DFT results

According to r2SCAN+rVV10, the (010) orthorhombic Br3InMg surface in #62 (thickness t = 5.9 Å) (remark: doubtful: it includes the strain energy of another functional's geometry) has a surface energy per unit area of 0.29 J/m^2.
At the DD-RSH-CAM level, a substitutional Au impurity at the Ti site in orthorhombic BaO3Ti (1 out of 6) (remark: doubtful) shows a calculated width of the largest electronic gap close to EF of 2.496 eV. When BaO3Ti (P4mm) is measured, the band gap is 3.3 eV (n-type).
According to HSE12, a substitutional Rh impurity at the Ge site in A15 GeV3 (1 out of 8) has a DOS within ~0.4 eV of EF of 0.623 states/eV per atom.
At the r2SCAN level, Sb substituting for Hf in HfNi2Si2 in I4/mmm (1 in 5) shows a DOS within ~0.4 eV of EF of 0.493 states/eV per atom.
At the HSE06 level, the (110) cubic IrRuSc2 surface in #225 (thickness t = 6.7 Å) shows a WF of 4.25 eV.
At the PBEsol level, a neutral In-on-Al antisite in monoclinic Al2Ga3InP6 in #5 (36-atom simulation cell, with respect to the elemental phases) shows an E_form of 0.87 eV.
At the HSE06+D3(BJ) level, a neutral Te-on-I antisite in monoclinic BrGa2ITe2 in #8 (periodic cell with 36 atoms) shows a calculated width of the largest electronic gap close to EF of 1.059 eV, a calculated gap between the highest occupied and lowest unoccupied levels of 1.059 eV, a net magnetic moment of the simulation cell (spin only) of 1 μB and a largest on-site spin moment of 0.563 μB.
At the r2SCAN level, the (111) cubic In2NTi6 surface in #225 (thickness t = 14.3 Å) shows a surface energy per unit area of 1.79 J/m^2.
According to BEEF-vdW, a substitutional P impurity at the N site (next to 4 Hf and 2 Zr) in tetragonal Hf2N5NbZr2 in #107 (1 out of 25) (remark: doubtful: it includes the strain energy of another functional's geometry) has a substitutional energy of 3.15 eV.
At the PET-OMat-S (machine-learned potential) level, tetragonal CdPd3PtZn in #139 shows an isotropic shear modulus μ (Hill approximation) of 44.31 GPa, a VRH-averaged elastic modulus E of 120.7 GPa, a maximum zone-centre vibrational frequency of the computational cell of 194.3 cm⁻¹, a Hill-averaged Poisson ratio of 0.361, a longitudinal wave velocity of the polycrystalline aggregate of 4.104 km s⁻¹ and a vt (polycrystal) of 1.912 km s⁻¹.
According to HSE06, triclinic Ag3Cd2CuGe2S2Te6 in #1 has a calculated electronic band gap of 0.71 eV.
At the r2SCAN level, hexagonal BaRh6SrZn4 in #191 shows a mean atomic volume of 17.7 Å^3/atom.
At the LAK level, In substituting for Nb in C15 NbCr2 in Fd-3m (1 in 8) shows a DOS within ~0.4 eV of EF of 0.769 states/eV per atom.
At the r2SCAN level, Ge substituting for P in AlB4N3P2 in Imm2 (1 in 10) shows a substitutional energy of 3.60 eV.
According to sX-LDA, the (010) monoclinic Al3AsGa2Sb4 surface in #8 (thickness t = 4.3 Å) has a VBM depth below vacuum of 5.63 eV.
According to HSE06, tetragonal MnSe4SiTl2 in #121 (remark: not the ground state) has a calculated width of the largest electronic gap close to EF of 1.029 eV, a calculated gap between the highest occupied and lowest unoccupied levels of 1.029 eV and a largest on-site spin moment of 4.544 μB.
According to HISS, the (110) surface of Ru2CoCuAl4 in P4mm (6.3 Å film) has a net magnetization of 0.22 Bohr magnetons per atom.
According to SG4, a substitutional Nb impurity at the U site (20-fold site) in rhombohedral Co3U in #166 (x_Nb = 11.1%) has a DOS within ~0.4 eV of EF of 1.533 states/eV per atom.
According to HISS, the (001) orthorhombic CuPd3Zn surface in #63 (thickness t = 8.1 Å) has a WF of 4.83 eV.
According to PBEsol, hexagonal C2PSbTi4 in #187 has a lowest zone-center optical phonon frequency (negative if imaginary) of 94.71 cm⁻¹.
At the BEEF-vdW level, a substitutional Ag impurity at the Pd site in orthorhombic HfPd in #63 (1 out of 12) (remark: doubtful: it includes the strain energy of another functional's geometry) shows a substitutional energy of 1.70 eV.
At the r2SCAN+SOC level, triclinic Al11PbRu2 in #1 (dopants on mutually distant sites) (remark: doubtful: it includes the strain energy of another functional's geometry) shows a pairwise interaction energy ΔE_int (positive = repulsive) of -0.197 eV.
According to r2SCAN+SOC, the (110) cubic InLaMgZn surface in #216 (thickness t = 5.1 Å) (remark: doubtful: it includes the strain energy of another functional's geometry) has a surface energy per unit area of 0.84 J/m^2.
At the r2SCAN+SOC level, the (100) orthorhombic RuV4W surface in #65 (thickness t = 8.4 Å) shows a DOS within ~0.2 eV of EF of 0.863 states/eV per atom.